Simulation summary

Ta0.6Pr0.4O2.1/4H-SiC heterojunction by dielectric-dependent PBE0 (remark: a learned potential made the glass; 4f levels left out) → calculated E_g (insulator) 5.863 eV
WSi2/ZnSe(001) contact by r²SCAN → energy per unit interface area 2.31 J/m²
P42/n Zr3Si(110) on R-3c LaAlO3(10-14) by r2SCAN+rVV10 → shortest interatomic distance across the interface 2.08 Å, interface dipole 0.59 eV
ZrC on CdS(0001) by r²SCAN → energy per unit interface area -0.57 J/m²